When the (110) surface plane of MgO (9.0 Å film) is calculated with revTPSS, the γ_surf is 2.36 J m⁻². When MgO (Fm-3m) is measured, the mean surface energy is 1.2 J/m² (298 K).

When the (11-20) surface of Sr2H3I in P-3m1 (6.4 Å film) is calculated with DFT (PBE), the γ_surf is 0.40 J m⁻².

We ran DFT (PBE) on the (10-10) surface plane of AgMg in R-3m, no. 166 (6.1 Å film) (remark: doubtful: it includes the strain energy of another functional's geometry) and found that its γ_surf is 0.78 J m⁻².

We ran MACE-MPA-0+D3(BJ) (machine-learned potential) on the (10-11) surface plane of corundum-type Ga2O3 (8.4 Å film) and found that its γ_surf is 1.57 J m⁻².

When the (010) surface plane of FeAs2 in Pnnm, no. 58 (17.6 Å film) is calculated with DFT (PBEsol) (remark: doubtful: it includes the strain energy of another functional's geometry), the γ_surf is 1.62 J m⁻².

When the (10-10) surface plane of Hf2ScC3 in P-3m1, no. 164 (11.3 Å film) is calculated with SevenNet-0 (machine-learned potential), the γ_surf is 3.37 J m⁻².

When the (11-20) surface plane of V2CSi in R-3m, no. 166 (8.6 Å film) is calculated with PET-OMAD-S (machine-learned potential), the γ_surf is 2.75 J m⁻².

When the (010) surface of FeNiGe2 in Pmn21 (16.4 Å film) is calculated with DFT (PBEsol) (remark: doubtful), the γ_surf is 2.57 J m⁻².

When the (010) surface plane of NbTaVC3 in Imm2, no. 44 (4.4 Å film) is calculated with DFT (PBE), the γ_surf is 1.51 J m⁻².

We ran DFT (PBEsol) on the (11-20) surface plane of rhombohedral perovskite AlLaO3 (8.0 Å film) and found that its γ_surf is 1.40 J m⁻².

When the (110) surface plane of Al2RhOs in Fm-3m, no. 225 (4.2 Å film) is calculated with DFT (PBE) (remark: doubtful: it includes the strain energy of another functional's geometry), the γ_surf is 2.36 J m⁻².

When the (11-20) surface plane of ZrSiC2 in R3m, no. 160 (6.6 Å film) is calculated with SevenNet-0 (machine-learned potential), the γ_surf is 1.72 J m⁻².